Simulation summary

According to PBEsol, Lu2Mn3NiGa4 (C222) (remark: not the ground state) has a density of states within about 0.2 eV of the Fermi energy of 0.725 states/eV per atom, a spin polarization P close to the Fermi level of -34.51 % and a largest local magnetic moment (spin contribution) of 2.596 μB.
According to PBEsol, the copper tantalum vanadium selenide Cu6TaVSe8 (P-4m2) has a min. optical phonon freq. at Γ (imag. as negative) of 38.36 cm⁻¹, an average lattice thermal conductivity at 300 K of 5.713 W/(m·K), a κ_L perpendicular to c at 300 K of 5.738 W/(m·K), a κ_L along the c axis at 300 K of 5.663 W/(m·K) and an average lattice thermal conductivity of the isotopically pure crystal at 300 K of 5.777 W/(m·K).
According to r2SCAN-L, MoW2N3 (R32) has a density of states within about 0.2 eV of the Fermi energy of 0.535 states/eV per atom.
At the HSE06 level, the lanthanum iron fluoride LaFeF6 (Fm-3m) (under biaxial strain of -1.6% in the (110) plane) shows a min. optical phonon freq. at Γ (imag. as negative) of -53.01 cm⁻¹.
At the LDA level, the zirconium titanium telluride ZrTiTe4 (P2/m) (ε_[001] = -3%, uniaxial) shows a min. optical phonon freq. at Γ (imag. as negative) of 86.19 cm⁻¹.
According to GW (G0W0 from r2SCAN), Sn3Se2Te (P2_1/m) (cell parameters taken from Pb3Se2Te) has a theoretical VBM–CBM gap of 0.53 eV.
At the r2SCAN level, Ga3AlPAs3 (Pmm2) (remark: without LO-TO splitting) shows a top zone-centre optical mode of 418 cm⁻¹.
According to PBEsol, MgZnSe2 (R3m) has a min. optical phonon freq. at Γ (imag. as negative) of 50.30 cm⁻¹, a mean high-frequency relative permittivity of 6.006 and a static refractive index n(0) averaged over directions of 2.451.
At the r2SCAN level, TaRh2 (Cmmm) (+0.8% biaxial strain in the (001) plane) shows a cell volume per atom of 15.0 Å^3/atom.
At the PBEsol level, Ti2TaRh intermetallic (P4/mmm) shows a density of states within about 0.2 eV of the Fermi energy of 0.942 states/eV per atom, a ⟨v_F⟩ of 3.434 10⁵ m/s, a Voigt–Reuss–Hill shear modulus of 53.74 GPa, a VRH Young's modulus of 146.7 GPa, a single-crystal elastic constant C11 of 227.3 GPa and a single-crystal elastic constant C12 of 199.0 GPa.
At the LDA level, the cesium calcium scandium fluoride CsCaScF6 (P-6) shows a theoretical VBM–CBM gap of 5.79 eV.
At the r2SCAN level, Sr2CuIrIn4 intermetallic (Amm2) shows a cell volume per atom of 24.3 Å^3/atom.
According to PBEsol, the barium lead lutetium oxide BaPbLu4O8 (Amm2) has a cell volume per atom of 14.5 Å^3/atom.
At the r2SCAN level, pyrite-type zinc diselenide shows an enthalpy of formation of -0.43 eV per atom.
At the PBEsol level, Na3Tl2InO6 (C2/m) (remark: without LO-TO splitting) shows a top zone-centre optical mode of 445 cm⁻¹.
At the HSE06 level, Ti2Sn intermetallic (P6_3/mmc) (remark: without LO-TO splitting) shows a top zone-centre optical mode of 295 cm⁻¹.